Relaxed structures from a DFT study of the aqueous cleavage of the Mo-O bond of MoO2(OH)-OMoO2OH (a cluster model of MoO3) by HCl; 3 further explicit waters, its parts already together

They can include metastable forms and fragments. Learned potentials proposed many of the starting structures.

The reactants' complex (1 Cl, 9 H, 2 Mo and 10 O atoms, singlet), relaxed in B3LYP-D4 in a continuum of water:
22
pbc="F F F"
O -1.838 -0.886 1.972
Mo -0.232 -1.213 2.45
O -0.255 -1.856 4.023
O 0.53 -2.451 1.324
O 0.767 0.384 2.449
Mo 1.249 1.814 1.332
O 2.111 2.965 2.234
O -0.168 2.548 0.709
O 2.315 1.232 -0.047
Cl 0.074 -2.631 -1.615
O -2.31 -0.723 -0.816
O -1.162 1.375 -1.52
O 1.102 0.243 -2.15
H 0.344 -2.497 0.326
H 1.897 0.841 -0.885
H -0.286 1.014 -1.879
H -1.658 -1.406 -1.108
H -2.271 -0.758 0.164
H -1.7 0.51 -1.205
H -0.913 1.877 -0.698
H 0.877 -0.719 -2.044
H 1.525 0.336 -3.019

The products' complex (1 Cl, 9 H, 2 Mo and 10 O atoms, singlet), relaxed in B3LYP-D4 in a continuum of water:
22
pbc="F F F"
O 1.514 0.601 1.65
Mo 2.59 -0.026 0.463
O 4.135 -0.237 1.146
O 2.745 1.17 -0.945
O 2.01 -1.676 -0.118
Mo -0.991 1.914 -1.674
O 0.591 2.596 -1.502
O -1.824 2.013 -0.156
O -0.832 0.258 -2.123
Cl -2.17 3.053 -3.301
O -1.884 -1.633 1.558
O -1.093 0.705 1.979
O -0.489 -2.04 -0.735
H 1.953 1.735 -1.197
H -1.405 -1.89 0.728
H 1.034 -1.85 -0.355
H -1.432 -0.286 1.84
H -1.583 -2.254 2.241
H -0.092 0.684 1.888
H -1.43 1.243 1.195
H -0.661 -2.825 -1.278
H -0.687 -1.257 -1.306

An intermediate (1 Cl, 9 H, 2 Mo and 10 O atoms, singlet), relaxed in B3LYP-D4 in a continuum of water:
22
pbc="F F F"
O 2.967 0.915 2.412
Mo 1.605 0.215 1.662
O 0.198 0.695 2.523
O 1.811 -1.626 1.713
O 1.488 0.795 -0.075
Mo 0.837 0.512 -1.884
O 1.88 1.586 -2.683
O 1.475 -1.025 -2.204
O -0.445 2.308 -1.171
Cl -0.814 0.521 -3.626
O -0.866 -0.57 -0.777
O -0.218 -2.881 0.587
O -1.911 1.345 0.857
H -2.782 1.602 1.195
H -1.001 2.734 -1.844
H -1.047 2.106 -0.407
H -1.395 -0.017 -0.158
H -0.927 -3.232 1.15
H 0.047 -3.619 0.014
H 1.041 -2.18 1.374
H -1.324 1.209 1.631
H -0.62 -1.392 -0.29

The products' complex (1 Cl, 9 H, 2 Mo and 10 O atoms, singlet), relaxed in B3LYP-D4 in a continuum of water:
22
pbc="F F F"
O -2.767 0.454 -0.146
Mo -2.06 0.561 -1.707
O -1.28 -1.068 -2.173
O -3.265 0.908 -2.861
O -0.819 1.917 -1.72
Mo 2.093 -1.213 -0.428
O 2.032 0.256 -1.26
O 2.682 -2.317 -1.569
O 1.288 0.109 1.49
Cl 3.939 -1.231 1.001
O 0.559 2.547 0.345
O -1.184 -0.898 1.675
O 0.378 -1.945 -0.168
H 0.016 3.006 1.005
H 1.859 0.169 2.273
H -0.683 -1.493 -1.503
H -0.277 2.167 -0.88
H -0.25 -1.614 0.546
H 0.397 -0.176 1.81
H -1.866 -0.405 1.164
H -1.65 -1.453 2.32
H 0.86 1.718 0.786

The products' complex (1 Cl, 9 H, 2 Mo and 10 O atoms, singlet), relaxed in B3LYP-D4 in a continuum of water:
22
pbc="F F F"
O -0.276 1.249 3.045
Mo 0.241 0.329 1.715
O -1.622 0.527 0.672
O 2.109 0.44 2.004
O -0.171 -1.278 2.071
Mo -1.919 -2.885 -1.015
O -0.454 -2.224 -1.66
O -2.793 -1.631 -0.182
O -2.883 -3.503 -2.294
Cl -1.408 -4.59 0.467
O 1.739 1.875 -1.689
O 0.916 -0.335 -0.323
O 0.358 2.322 0.581
H 2.672 -0.171 1.497
H 2.686 2.078 -1.754
H 1.355 2.137 -2.542
H -2.069 -0.303 0.313
H -1.673 1.227 -0.001
H 1.249 0.339 -0.961
H 0.378 -0.998 -0.827
H 0.665 3.06 1.133
H 0.899 2.335 -0.25

The reactants' complex (1 Cl, 9 H, 2 Mo and 10 O atoms, singlet), relaxed in B3LYP-D4 in a continuum of water:
22
pbc="F F F"
O -0.329 -0.874 2.895
Mo 0.648 -0.345 1.618
O 2.22 -0.395 2.242
O -1.209 -0.58 0.292
O 0.277 1.526 1.624
Mo -0.782 2.791 0.756
O -0.544 4.327 1.45
O -2.421 2.36 0.935
O -0.33 2.887 -1.047
Cl -0.684 0.252 -2.667
O 0.875 -2.23 0.696
O 0.082 -2.718 -1.685
O 1.562 0.181 -0.455
H -1.989 -0.132 0.661
H -0.539 2.113 -1.638
H -0.185 -1.877 -2.116
H -1.152 -0.294 -0.653
H 0.51 -2.41 -0.254
H 1.786 -2.571 0.713
H -0.715 -3.273 -1.699
H 0.944 0.199 -1.224
H 1.973 1.062 -0.444
